compound	symmetry	method	B$_{0}$ [GPa]
Mn$_{4}$WV	P$\bar{3}$m1	DFT (PBEsol)	299